Simulation summary

Crystal & Case & Theory & Remark & Result \\
\hline
one H2 molecule on free-standing monolayer 1H-MoS2 with two S vacancies, one in each face and as close as they can be & at the transition state for passing through & HSE06-D3(BJ) on r2SCAN+rVV10 geometries & the gas bonds to the opening on its way, and may stay there; the molecule splits and forms again on the way; the molecule can also react with the sheet & computed occupied–unoccupied gap at the Brillouin-zone centre (79-atom periodic sheet) 1.02 eV \\
one He atom on free-standing monolayer h-BN with a six-atom hole (one ring) whose 6 rim atoms each carry one H & at the transition state for passing through & HSE06-D3(BJ) on r2SCAN+rVV10 geometries & - & computed occupied–unoccupied gap at the Brillouin-zone centre (72-atom periodic sheet) 5.64 eV \\
one H2O molecule on free-standing monolayer h-BN with a triangular nine-atom hole (six B and three N) whose 9 rim atoms each carry one H & in its well within the opening & HSE06-D3(BJ) on r2SCAN+rVV10 geometries & - & computed occupied–unoccupied gap at the Brillouin-zone centre (96-atom periodic sheet) 5.23 eV \\
individual Ne atom on a defect-free, free-standing trigonal prismatic (1H) WSe₂ monolayer & in its physisorption well & HSE06-D3(BJ) on r2SCAN+rVV10 geometries & - & computed occupied–unoccupied gap at the Brillouin-zone centre (81-atom periodic sheet) 2.03 eV \\
one He atom on free-standing monolayer 1H-WSe2 with two Se vacancies, one in each face and as close as they can be & at the transition state for passing through & HSE06-D3(BJ) on r2SCAN+rVV10 geometries & bonds of the sheet break open & computed occupied–unoccupied gap at the Brillouin-zone centre (79-atom periodic sheet) 0.91 eV \\
one Ar atom on free-standing monolayer h-BN with a four-atom hole (one N and its three neighbours) whose 6 rim atoms are replaced by O & at the transition state for passing through & HSE06-D3(BJ) on r2SCAN+rVV10 geometries & - & computed occupied–unoccupied gap at the Brillouin-zone centre (68-atom periodic sheet) 5.86 eV \\
one NH₃ molecule on a defect-free, unsupported hexagonal SiO₂ bilayer membrane & at the transition state for passing through & HSE06-D3(BJ) on r2SCAN+rVV10 geometries & - & computed occupied–unoccupied gap at the Brillouin-zone centre (84-atom periodic sheet) 6.13 eV \\
single P atom on a freestanding h-BN monolayer with one N vacancy & the relaxed defect's two sides differ, and one is called the upper, where it lands from below & r2SCAN+rVV10 & - & computed occupied–unoccupied gap at the Brillouin-zone centre (71-atom periodic sheet) 4.65 eV \\
one Ne atom on free-standing monolayer h-BN with a divacancy & at the transition state for passing through & HSE06-D3(BJ) on r2SCAN+rVV10 geometries & bonds of the sheet break open & computed occupied–unoccupied gap at the Brillouin-zone centre (70-atom periodic sheet) 2.40 eV \\
individual N atom on a defect-free, free-standing trigonal prismatic (1H) WS₂ monolayer & at the transition state for passing through & r2SCAN+rVV10 & bonds of the sheet break open & computed occupied–unoccupied gap at the Brillouin-zone centre (81-atom periodic sheet) 0.67 eV \\
one Kr atom on free-standing monolayer h-BN with a four-atom hole (one N and its three neighbours) whose 6 rim atoms are replaced by O & in its physisorption well & HSE06-D3(BJ) on r2SCAN+rVV10 geometries & - & computed occupied–unoccupied gap at the Brillouin-zone centre (68-atom periodic sheet) 5.84 eV \\
individual Ar atom on a defect-free, free-standing trigonal prismatic (1H) WS₂ monolayer & at the transition state for passing through & HSE06-D3(BJ) on r2SCAN+rVV10 geometries & - & computed occupied–unoccupied gap at the Brillouin-zone centre (81-atom periodic sheet) 1.05 eV \\
single B atom on a freestanding h-BN monolayer with one N vacancy & the relaxed defect's two sides differ, and one is called the upper, at the transition state for passing through & HSE06-D3(BJ) on r2SCAN+rVV10 geometries & changing places with one of the sheet's atoms may be far easier & computed occupied–unoccupied gap at the Brillouin-zone centre (71-atom periodic sheet) 2.86 eV \\